Compound & Symmetry & System & Method & Formation energy [eV per atom] & expt. \\
\hline
TlMoO3 & P4mm & - & r2SCAN & -1.66 & - \\
Mn$_3$KAsSe$_2$ & Immm, #71 & - & r2SCAN+rVV10 & -0.88 & - \\
TaCsCl$_6$ & F$\bar{4}$3m, #216 & - & rev-vdW-DF2 & -1.74 & TaCsCl6 (phase not stated): formation enthalpy = -1410 kJ/mol (single crystal, 298 K) \\
ThSiTe & I4/mmm, #139 & - & r2SCAN+rVV10 & -1.02 & - \\
Ba2CrUO6 & Fm-3m & - & r2SCAN+U & -3.22 & - \\
VNiLiF$_6$ & P4$_2$nm, #102 & - & PBE & -2.51 & - \\
TlAu4I5 & P-421m & - & r2SCAN+rVV10 & -0.14 & - \\
Co$_3$S$_8$ & R$\bar{3}$, #148 & - & r2SCAN & -0.36 & - \\
Cr$_2$SiO$_4$ & Fddd, #70 & - & r2SCAN+rVV10 & -2.38 & - \\
Fe$_3$B$_2$ & Cmmm, #65 & - & r2SCAN & -0.23 & - \\
Fe$_3$F$_8$ & C2/m, #12 & - & r2SCAN+U+rVV10 & -2.53 & - \\
Hg(SCN)Cl & Pnma & - & r2SCAN+D4 & -0.07 & - \\
Lu$_2$OSe$_2$ & Pnma, #62 & - & r2SCAN+rVV10 & -2.73 & - \\
Zn$_{14}$La$_5$ & Cmmm, #65 & - & PBE & -0.33 & - \\
MgGe$_3$O$_6$ & R$\bar{3}$, #148 & - & r2SCAN & -1.94 & - \\
Li2ErYTe4 & R-3m & - & r2SCAN+rVV10 & -1.52 & - \\
scheelite ReNaO$_4$ & - & - & PBE & -1.86 & formation enthalpy = -249.4 kcal/mol (298 K) \\
beta-BiI & C2/m & - & r2SCAN+rVV10 & -0.33 & formation enthalpy = -13.33 kcal/mol (298 K) \\
CuCl$_2$ & Pca2$_1$, #29 & - & r2SCAN+rVV10 & -0.78 & CuCl2 (C2/m): formation enthalpy = -220.1 kJ/mol (298 K) \\
W$_2$NaRb$_3$O$_8$ & P$\bar{3}$m1, #164 & - & r2SCAN & -2.36 & - \\
VRe3Ni2 & Pm & no spin & r2SCAN & -0.05 & - \\
Zn$_4$Cd$_6$Hg$_2$Ba$_3$ & I4/mmm, #139 & - & r2SCAN & -0.30 & - \\
FeMgRbF$_6$ & Imma, #74 & - & r2SCAN+U & -3.17 & - \\
HfTaReNi & F-43m & - & r2SCAN & -0.32 & - \\
Au$_2$Cs$_2$SeS & Amm2, #38 & - & r2SCAN & -0.90 & - \\
TcPtCl$_6$ & C2/m, #12 & - & r2SCAN+rVV10 & -0.81 & - \\
GaNa$_2$H$_5$ & I$\bar{4}$2d, #122 & - & r2SCAN & -0.17 & - \\
ilmenite-type MnNiO$_3$ & - & - & r2SCAN+U & -1.66 & - \\
PbTl$_2$O$_2$ & P$\bar{3}$m1, #164 & - & r2SCAN+rVV10 & -0.82 & - \\
ReMnCsCl$_7$ & P3m1, #156 & - & r2SCAN+U & -1.36 & - \\
MnNiSe$_2$ & C2, #5 & - & r2SCAN & -0.57 & - \\
Os$_2$ZrHf & Fm$\bar{3}$m, #225 & - & r2SCAN & -0.70 & - \\